Calculated properties

According to rev-vdW-DF2, an ordered monolayer of the sulfonic acid C12H26O3S (R-SO3H → RSO3* + H*, R = dodecyl, H* on a surface anion) on bare monoclinic HfO2(-111) substrate (4.58 molecules per square nanometre, with 2 in the computational cell) (remark: this kind of calculation missed its lab check) has a ML thickness (top atom of uncoated substrate to top atom of film, leaving out H) of 14.5 Å.
At the rev-vdW-DF2 level, an ordered monolayer of the thiol C6H6S (R-SH → RS* + ½ H2, R = phenyl) on pristine Mo(110) (3.58 molecules per square nanometre, with 1 in the computational cell) (remark: this kind of calculation missed its lab check) shows a ML thickness (top atom of uncoated substrate to top atom of film, leaving out H) of 5.0 Å.
At the rev-vdW-DF2 level, an ordered monolayer of the thiol C11H24S (R-SH → RS* + ½ H2, R = undecyl) on pristine Cu(111) (5.21 molecules per square nanometre, with 2 in the computational cell) (remark: this kind of calculation missed its lab check; without the metal adatoms that real thiolates bind) shows a ML thickness (top atom of uncoated substrate to top atom of film, leaving out H) of 13.8 Å.